DFT results

At the r²SCAN level, a Pt_Si center in beta-silicon nitride (charge 0, atom: N with 3 Si at 1.78 to 1.81 Å and 1 Pt at 2.45 Å, 2.5 Å from the defect) shows a net Bader charge on N in the ground state of -2.16 e and a defect-induced change in the Bader charge on nitrogen of 0.15 e.

At the r²SCAN level, the (Al_Si + V_N) complex in sinoite (disilicon dinitride oxide) (charge 0, atom: N with 2 Si at 1.69 to 1.70 Å and 1 Al at 1.78 Å, 1.8 Å from the defect) shows a net Bader charge on N in the ground state of -2.32 e and a defect-induced change in the Bader charge on nitrogen of -0.01 e.

According to r²SCAN, a vacancy of Al next to a vacancy of N in wurtzite AlN in P63mc (charge 0) has a N Bader charge (mean of 2 atoms, 3.2 Å from defect centre) of -2.40 e, an Al Bader charge (mean of 2 atoms, 3.6 Å from defect centre) of 2.40 e, an Al Bader charge (mean of 2 atoms, 3.9 Å from defect centre) of 2.40 e, a Bader atomic charge at a single N site (distance to defect centre: 3.9 Å) of -2.40 e and a Bader atomic charge at a single N site (distance to defect centre: 5.2 Å) of -2.43 e.

At the r2SCAN on r2SCAN+rVV10 geometries level, an N atom (bonded to 2 H, and to 2 Mo of the surface) of intact adsorbed NH2 on clean (110) surface of molybdenum (adsorbed at an areal density of 0.89/nm²) shows a N Bader charge (ground state) of -1.35 e, a Bader charge on N in the core-hole state, including the charge of the hole of -1.40 e and an adsorbate's uptake of Bader electrons in response to core ionisation (overstates the charge transfer) of 0.51.

According to r2SCAN on r2SCAN+rVV10 geometries, an N atom (bonded to 2 C and Mo; N-C 1.45 to 1.46 Å, N-Mo 2.00 Å) of intact adsorbed Mo(NMe2)4 on Ru(0001), with a quarter layer of O in hcp hollows (2×2) (coverage 0.99 per nm²) (remark: partly dissociated, with a bond stretched by over 18%) has a N Bader charge (ground state) of -1.11 e, a Bader charge on N in the core-hole state, including the charge of the hole of -1.13 e and an adsorbate's uptake of Bader electrons in response to core ionisation (overstates the charge transfer) of 0.88.

According to r²SCAN, Ga on N's site in wurtzite GaN in P63mc (charge +4, atom: N with 5 Ga at 1.97 to 2.13 Å, 2.1 Å from the defect) has a net Bader charge on N in the ground state of -1.60 e and a defect-induced change in the Bader charge on nitrogen of 0.01 e.

At the r²SCAN level, an N atom (bonded to 6 Ti at 2.08 to 2.16 Å; 3.0 Å from the defect's centre; 2.2 Å into the electrode from the electrode's outer plane) at an N vacancy (4.3 Å into the electrode from the electrode's outer plane) in a stack of amorphous HfO2 film with TiN(001) top and bottom electrodes and 5.2 × 10¹⁴ cm⁻² of extra oxygen (remark: one small model of the interface; the stack has a lower, rebuilt form; includes a wider rearrangement of the stack) shows a N Bader charge (ground state) of -1.84 e.

According to r2SCAN on r2SCAN+rVV10 geometries, an N atom (in NH3, which has no bond to the surface; bonded to 3 H; accepting an H bond from O) of reacted NH2 (turned into NH3 (with H from the slab, with no bond to the surface)) on O/TiN(111) (1 ML in bulk-continuation N sites, 1/3 of the O present as OH) (adsorbed at an areal density of 1.08/nm²) (remark: an idealized termination; other products may be lower) has a N Bader charge (ground state) of -1.25 e.

At the r2SCAN on r2SCAN+rVV10 geometries level, an N atom (bonded to O, and to 3 Rh of the surface) of intact adsorbed NO on clean (111) surface of rhodium (adsorbed at an areal density of 1.01/nm²) shows a N Bader charge (ground state) of -0.04 e, a Bader charge on N in the core-hole state, including the charge of the hole of -0.41 e and an adsorbate's uptake of Bader electrons in response to core ionisation (overstates the charge transfer) of 1.09.

According to r²SCAN, the (N_O + V_O) complex in cassiterite (stannic oxide) (charge +1, atom: N with 3 Sn at 1.99 to 2.10 Å, part of the defect) has a net Bader charge on N in the ground state of -1.50 e.

According to r2SCAN on r2SCAN+rVV10 geometries, an N atom (bonded to N, and to Si and Ni of the surface) of intact adsorbed N2O on clean NiSi(010) slab (Miller indices referred to the Pnma cell with b shortest) (adsorbed at an areal density of 0.89/nm²) (remark: the thin slab distorts; the surface is metastable, as it has a lower form; at best metastable, as a reacted form is lower; a bond of the surface opens) has a N Bader charge (ground state) of -0.93 e, a Bader charge on N in the core-hole state, including the charge of the hole of -1.01 e and an adsorbate's uptake of Bader electrons in response to core ionisation (overstates the charge transfer) of 0.90.

At the r2SCAN on r2SCAN+rVV10 geometries level, an N atom (bonded to 3 H, and to Mg of the surface) of intact adsorbed NH3 on bare MgO(100) (coverage 0.71 per nm²) shows a N Bader charge (ground state) of -1.25 e, a Bader charge on N in the core-hole state, including the charge of the hole of -1.32 e and an adsorbate's uptake of Bader electrons in response to core ionisation (overstates the charge transfer) of 0.12.

According to r2SCAN on r2SCAN+rVV10 geometries, an N atom (in C6H19HfN4; bonded to H, N and Hf; accepting an H bond from O) of the adsorbed product of the step O-Hf(NEtMe)3* + N2H4 → O-Hf(NEtMe)2(NHNH2)* + HNEtMe (earlier: Hf(NEtMe)4 binds at O-H and loses NEtMe as HNEtMe) on (101)-oriented α-cristobalite SiO2 with a single-silanol surface concentration of 4.9 × 10¹⁴ cm⁻² (adsorbed at an areal density of 0.61/nm²) (remark: the product may have lower forms) has a N Bader charge (ground state) of -0.95 e, a Bader charge on N in the core-hole state, including the charge of the hole of -0.92 e and an adsorbate's uptake of Bader electrons in response to core ionisation (overstates the charge transfer) of 0.17.

At the r2SCAN on r2SCAN+rVV10 geometries level, an N atom (bonded to 2 C) of gaseous N-methylmethanimine (MeNCH2) (isolated molecule) shows a N Bader charge (ground state) of -1.22 e and a Bader charge on N in the core-hole state, including the charge of the hole of -1.08 e.

At the r²SCAN level, F on O's site next to N on O's site in anatase TiO2 in I41/amd (charge 0, atom: N with 3 Ti at 1.89 to 1.92 Å, part of the defect) shows a net Bader charge on N in the ground state of -1.33 e.

At the r²SCAN level, N_Si at the (001) stacking fault in titanium disilicide in #70 (displacement vector 1/4[110], lattice parameters b < a < c) shows a nitrogen Bader net charge at the nearest site to the fault plane of -1.62 e, a d_NN(N), site closest to fault plane of 1.903 Å, a Q_Bader(N), far from the fault of -1.84 e, a nearest-neighbor distance of N far from the fault of 1.934 Å and a relaxation volume Ω_rel in the bulk-like region distant from the fault of -4.2 Å³.

At the r²SCAN level, the (N_O + Sn_Zn) complex in wurtzite zinc(II) oxide in #186 (charge +1, atom: N with 3 Zn at 1.96 to 1.97 Å and 1 Sn at 1.97 Å, part of the defect) shows a net Bader charge on N in the ground state of -1.48 e.

At the r²SCAN level, the (N_As + Si_Ga) complex in zinc-blende gallium(III) arsenide in #216 (charge -1, atom: N with 1 Si at 1.72 Å and 2 Ga at 1.96 to 1.97 Å, part of the defect) shows a net Bader charge on N in the ground state of -1.73 e.

According to r2SCAN on r2SCAN+rVV10 geometries, an N atom (bonded to 2 C and Mo) of intact adsorbed Mo(NMe2)4 on amorphous Al2O3 with 7.2 OH per nm² (coverage 0.90 per nm²) (remark: one small patch, and a learned potential made the glass; the surface is metastable, as it has a lower form; at best metastable, as a reacted form is lower) has a N Bader charge (ground state) of -1.09 e, a Bader charge on N in the core-hole state, including the charge of the hole of -1.13 e and an adsorbate's uptake of Bader electrons in response to core ionisation (overstates the charge transfer) of 0.11.

At the r²SCAN level, the (N_C + O_C) complex in 4H-silicon carbide (4H polytype, charge +1, on the C site with 4 Si at 1.89 Å, atom: N with 3 Si at 1.81 to 1.82 Å, part of the defect) shows a net Bader charge on N in the ground state of -2.25 e.

According to r2SCAN on r2SCAN+rVV10 geometries, an N atom (bonded to 2 C and Ta; N-C 1.45 Å, N-Ta 2.08 Å) of intact adsorbed Ta(NMe2)5 on clean (111) surface of iridium (adsorbed at an areal density of 0.98/nm²) (remark: partly dissociated, with a bond stretched by over 18%) has a N Bader charge (ground state) of -1.23 e.

According to r2SCAN on r2SCAN+rVV10 geometries, an N atom (in C8H21N2Si; bonded to 2 C and Si, and to Si of the surface; one of 2 alike) of reacted SiH2(NEt2)2 (split into C8H21N2Si (on Co and Si) and H (on Co)) on bare CoSi2(111), ending in a Si-Co-Si trilayer (coverage 0.91 per nm²) (remark: other products may be lower) has a N Bader charge (ground state) of -1.58 e, a Bader charge on N in the core-hole state, including the charge of the hole of -1.36 e and an adsorbate's uptake of Bader electrons in response to core ionisation (overstates the charge transfer) of 0.57.

At the r2SCAN on r2SCAN+rVV10 geometries level, an N atom (in C4H12NSi; bonded to 2 C and Si, and to Si of the surface) of reacted SiMe2(NMe2)2 (split into C4H12NSi (on Ge and Si) and C2H6N (on Si)) on pristine Si0.5Ge0.5(100) with buckled dimers in a p(2×2) arrangement (adsorbed at an areal density of 0.82/nm²) (remark: one random arrangement of the alloy; other products may be lower) shows a N Bader charge (ground state) of -1.57 e, a Bader charge on N in the core-hole state, including the charge of the hole of -1.37 e and an adsorbate's uptake of Bader electrons in response to core ionisation (overstates the charge transfer) of 0.33.

According to r2SCAN on r2SCAN+rVV10 geometries, an N atom (in C8H24N4Zr; bonded to 2 C and Zr; one of 3 alike) of reacted Zr(NMe2)4 (split into C6H18ClN3Zr (with Cl from the slab, with no bond to the surface) and C2H6N (on Si)) on Si(100)-(2×1) with two Cl atoms per dimer, one at each end (adsorbed at an areal density of 0.85/nm²) (remark: other products may be lower) has a N Bader charge (ground state) of -1.30 e, a Bader charge on N in the core-hole state, including the charge of the hole of -1.21 e, an adsorbate's uptake of Bader electrons in response to core ionisation (overstates the charge transfer) of 0.16 and a range of initial-state N 1s core-level shifts among like atoms (max − min) of 0.35 eV.